{"formula": "MgLaAl2", "sg": "P4/mmm", "xc": "MACE-MPA-0 (machine-learned potential)", "bulk modulus [GPa]": 55}
{"formula": "Li2NaInCl6", "sg": "R3", "xc": "PBEsol", "bulk modulus [GPa]": 27}
{"formula": "ZnGePAs", "sg": "Cc", "xc": "CAM-B3LYP", "bulk modulus [GPa]": 79}
{"formula": "BaAgAuSe2", "sg": "Cmme", "xc": "PET-OMAD-S (machine-learned potential)", "bulk modulus [GPa]": 51}
{"formula": "calcium indium oxide", "sg": "Cmcm", "xc": "PBEsol", "bulk modulus [GPa]": 147}
{"formula": "LaNb2Al4", "sg": "I4/mmm", "xc": "MACE-MPA-0 (machine-learned potential)", "bulk modulus [GPa]": 105}
{"formula": "Ni6In2C", "sg": "Fm-3m", "xc": "HSE06", "bulk modulus [GPa]": 168}
{"formula": "InGa5PSb5", "sg": "Pmm2", "xc": "PBEsol", "bulk modulus [GPa]": 53}
{"formula": "Zr4PtGe", "sg": "I422", "xc": "PBEsol", "bulk modulus [GPa]": 136}
{"formula": "SnCdSeTe", "sg": "Pmn21", "xc": "r2SCAN+rVV10", "bulk modulus [GPa]": 48}
{"formula": "YZrCu2Ge2", "sg": "P-6m2", "xc": "HSE06", "bulk modulus [GPa]": 102}
{"formula": "ZrRuAuZn", "sg": "Pmmm", "xc": "PBEsol", "bulk modulus [GPa]": 177}
{"formula": "MgPtTe", "sg": "F-43m", "xc": "PET-MAD-S 1.6 (machine-learned potential)", "bulk modulus [GPa]": 91}
{"formula": "CsRbS2", "sg": "Pmc21", "xc": "PET-OMAD-S+D3(BJ) (machine-learned potential)", "bulk modulus [GPa]": 22}
{"formula": "Y2PdGa", "sg": "Amm2", "xc": "PBEsol", "bulk modulus [GPa]": 79}
{"formula": "BaCaNi2Si2", "sg": "P4mm", "xc": "r2SCAN", "bulk modulus [GPa]": 29}